Compound; Case; Theory; Shortest O-Cu contact [Å]; Bader charge of the O solute [e]; GB expansion along the plane normal, referenced to the clean GB [Å]
O at the Σ17 (410)[001] symmetric tilt grain boundary in fcc Cu; interstitial, 3.79 solute atoms per nm²; DFT (r2SCAN); 1.93; -1.13; 0.28